DFT results

Crystal; System; Method; Remark; Result
a free-standing (001) film of 6 cation layers cut from monoclinic (P21/c) Hf0.5Zr0.5O2; Hf and Zr in alternate planes, with 4 H2O taken up on each face per 27 Å² cell; r2SCAN+rVV10; "not checked against measurements; some molecules are loosely bound and turn easily; sensitive to the arrangement of H"; "mean bond length of O bound to 3 cations (at the face with the lower vacuum level) 2.09 Å; mean Bader charge of O bound to 3 cations (at the face with the lower vacuum level) -1.30 e; mean bond length of OH bound to 1 cation (at the face with the lower vacuum level) 2.21 Å; mean Bader charge of OH bound to 1 cation (at the face with the lower vacuum level) -0.71 e; mean bond length of OH bound to 2 cations (at the face with the lower vacuum level) 2.13 Å; mean Bader charge of OH bound to 2 cations (at the face with the lower vacuum level) -0.68 e"
free-standing (110) film of 11 cation layers cut from zinc blende (F-43m) ZnO; Miller indices referred to a 4.5 × 4.5 × 4.5 Å cell, clean surface; r2SCAN+rVV10; not checked against measurements; "mean bond length of O bound to 3 cations (at the surface) 1.89 Å; mean Bader charge of O bound to 3 cations (at the surface) -1.21 e"
a free-standing (111) film of 5 cation layers cut from polar orthorhombic (Pca21) ZrO2; polar axis c, with 3 HCl taken up on each face per 46 Å² cell; r2SCAN+rVV10; "not checked against measurements; it may have no barrier to the lower form; only metastable"; "mean bond length of O bound to 3 cations (at the polarization's positive face) 2.12 Å; mean Bader charge of O bound to 3 cations (at the polarization's positive face) -1.31 e; mean bond length of O bound to 4 cations (at the polarization's positive face) 2.20 Å; mean Bader charge of O bound to 4 cations (at the polarization's positive face) -1.35 e; mean bond length of OH bound to 3 cations (at the polarization's positive face) 2.32 Å; mean Bader charge of OH bound to 3 cations (at the polarization's positive face) -0.70 e"
unsupported (001) nanosheet comprising 3 cationic layers of orthorhombic Pca21-HfO2; polar axis along c, 2 H2O adsorbed on each surface and 1 H⁺ transferred from the positive to the negative surface per 26 Å² cell; r2SCAN+rVV10; not checked against measurements; "mean bond length of O bound to 3 cations (at the polarization's negative face) 2.09 Å; mean Bader charge of O bound to 3 cations (at the polarization's negative face) -1.31 e; mean bond length of O bound to 4 cations (at the polarization's negative face) 2.18 Å; mean Bader charge of O bound to 4 cations (at the polarization's negative face) -1.34 e; mean bond length of OH bound to 1 cation (at the polarization's negative face) 2.14 Å; mean Bader charge of OH bound to 1 cation (at the polarization's negative face) -0.69 e"
substrate-free film with 6 layers of cations cut parallel to (100) from a theta-phase Al2O3 crystal (C2/m); 11.8 × 2.9 × 5.6 Å cell setting, 2×1 lateral supercell, uptake of 5 H2O per 33 Å² of each surface; r2SCAN+rVV10; "not checked against measurements; some molecules are loosely bound and turn easily; sensitive to the arrangement of H"; "mean bond length of O bound to 3 cations (at the face with the lower vacuum level) 1.88 Å; mean Bader charge of O bound to 3 cations (at the face with the lower vacuum level) -1.65 e; mean Bader charge of H2O bound to no cations (at the face with the lower vacuum level) 0.00 e; mean bond length of H2O bound to 1 cation (at the face with the lower vacuum level) 2.07 Å; mean Bader charge of H2O bound to 1 cation (at the face with the lower vacuum level) -0.03 e"